Computed values

double perovskite barium yttrium tantalate (110) surface (space group Fm-3m), thickness t = 8.9 Å by DFT (PBE) => valence band maximum below the vacuum level 5.3 eV
γ-P3N5 (space group Imm2), (100) surface, 5.2 Å film by PBE+D4 => electron affinity (EA) 5.3 eV
BiSi₂NbO₈ (100) surface (space group I-4m2), thickness t = 6.8 Å by r2SCAN meta-GGA => specific surface energy 0.6 J/m^2
InAlO₃ (space group R3c) by DFT (PBEsol) => elastic constant C13 92.40 GPa, elastic constant C33 251.1 GPa, elastic constant C44 93.66 GPa
PtCuAl₄ (11-20) surface (space group R-3m), thickness t = 8.2 Å by DFT (PBEsol) => mean distance to the closest neighbouring atom 2.472 Å, vertical distance between the film's topmost and bottommost nuclei 6.108 Å, minimum distance between any two atoms 2.422 Å
RuCoSi2 (space group P21), (100) surface, 9.2 Å film by DFT-LDA => workfunction 4.6 eV
LiOH (anhydrous lithium hydroxide), neutral missing oxygen atom in a sheet, 24 atoms per supercell, pure elements as reference by r2SCAN meta-GGA => energy of formation 4.2 eV
4H-copper (0001) surface (space group P6₃/mmc), thickness t = 6.2 Å by PW91 (remark: doubtful) => DOS near EF (about ±0.2 eV) 0.346 states/eV per atom
chalcopyrite magnesium germanium diphosphide by DFT (PBE) (remark: doubtful: it includes the strain energy of another functional's geometry) => E_f -0.3 eV/atom
AuCoAs₂ (space group P-3m1), neutral missing arsenic atom, cell size N_atoms = 36 by DFT (PBE) => average nearest-neighbor outward relaxation at the defect site 0.119 Å, max. displacement of host atoms 0.261 Å
Al₃GaP₄ (space group P-43m) by DFT (PBEsol) => mass density 2.796 g/cc, mean distance to the closest neighbouring atom 2.365 Å, a-axis length 5.464 Å, average distance from Al to its 4 nearest neighbors 2.366 Å, average distance from Ga to its 4 nearest neighbors 2.364 Å
Hf2TaNbC4 (space group C2/m), (010) surface, 4.8 Å film by DFT (PBE) => DOS near EF (about ±0.2 eV) 0.563 states/eV per atom
MgCdSe2 (space group P3m1), (11-20) surface, 4.3 Å film by DFT (PBE) => mean distance to the closest neighbouring atom 2.544 Å, vertical distance between the film's topmost and bottommost nuclei 2.639 Å, minimum distance between any two atoms 2.521 Å
rutile germanium oxide (space group P4₂/mnm), gallium-for-germanium substitution, 1 of 8 replaced by DFT (PBEsol) => a-axis length 4.445 Å, c-axis lattice parameter 2.897 Å, ⟨dNN⟩ (dopant site, 6-fold coordination) 1.952 Å, volumetric strain based on volume per atom 1.211 %
β-disodium disulfide (11-20) surface, thickness t = 6.7 Å by PET-MAD-S 1.6+D3(BJ) (machine-learned potential) => specific surface energy 0.6 J/m^2
InGaO₃ (11-20) surface (space group R3c), thickness t = 7.9 Å by DFT (PBE) (remark: doubtful: it includes the strain energy of another functional's geometry) => specific surface energy 1.0 J/m^2
ZnAl₃C₃ (space group R3m), neutral missing zinc atom, cell size N_atoms = 28 by DFT (PBEsol) => average nearest-neighbor outward relaxation at the defect site 0.116 Å, max. displacement of host atoms 0.475 Å
TiVO₄ (100) surface (space group Cmmm), thickness t = 13.0 Å by DFT (PBE) => specific surface energy 0.2 J/m^2
α-germanium(II) selenide, two-dimensional (2D) nanosheet, 1-layer-thick film by DFT-LDA => E_f -0.1 eV/atom
TaMo (110) surface (space group Pm-3m), thickness t = 13.6 Å by DFT (PBEsol) => mean distance to the closest neighbouring atom 2.729 Å, vertical distance between the film's topmost and bottommost nuclei 11.23 Å, minimum distance between any two atoms 2.692 Å
Li₄B₂O₅ (space group C2/c) by MACE-MPA-0 (machine-learned potential) => cell volume per atom 9 Å³/atom
β-trigermanium tetranitride (space group P6₃/m), neutral missing nitrogen atom (site 2 of 2), N-rich environment, 28 atoms per supercell by PBE+D3 (remark: doubtful: it includes the strain energy of another functional's geometry) => energy of formation 2.5 eV
cubic niobium stannide, neutral missing tin atom, cell size N_atoms = 32 by LAK (remark: doubtful: the average over energy may be far from the value at the Fermi level itself, and can even change the other way) => DOS near EF (about ±0.4 eV) 1.077 states/eV per atom
rutile magnesium difluoride, gold-for-magnesium substitution, +1.5% (001) epitaxial strain, dopant fraction 1/8 by r2SCAN meta-GGA => net μ_spin per cell 1 Bohr magnetons, maximum atom-resolved spin moment 0.639 Bohr magnetons
InGaSb₂ (11-20) surface (space group P3m1), thickness t = 6.7 Å by DFT (PBEsol) => electron affinity (EA) 4.5 eV
GaAl2PAs2 (space group Imm2) by PET-MAD-S 1.6+D3(BJ) (machine-learned potential) => E_f -0.6 eV/atom
SnGe₂SiO₈ (space group Pm) by DFT (PBEsol) => mh* (harmonic average over directions) 1.345 m₀, Hill shear modulus 129.0 GPa, isotropic Young's modulus in the Voigt–Reuss–Hill (VRH) scheme 326.9 GPa, Hill-averaged Poisson ratio 0.267, isotropic aggregate VP 8.222 km s⁻¹, S-wave velocity of the polycrystalline material 4.637 km s⁻¹
HfZrGeSiO₈ (space group I-4), neutral missing hafnium atom, 48 atoms per supercell, pure elements as reference by MACE-MPA-0+D3(BJ) (machine-learned potential) => energy of formation 17.2 eV
β-GaS (space group P63/mmc), Pb substituting for Ga, under +1% of biaxial strain in the (0001) plane, 1 in 16 by AM05 (remark: doubtful: it includes the strain energy of another functional's geometry) => substitution energy E_sub 2.1 eV
Ga₅AlPAs₅ (space group Pm) by DFT (PBE) => a-axis length 6.982 Å, b lattice parameter 4.037 Å, c-axis lattice parameter 9.876 Å
Be₃ZnSTe₂Se (space group Cm) by DFT (PBE) => average distance from Se to its 4 nearest neighbors 2.347 Å, average distance from Te to its 4 nearest neighbors 2.468 Å
In₄Se₃S (space group P3m1) by PBE+D3(BJ) => a-axis length 3.999 Å, c-axis lattice parameter 16.48 Å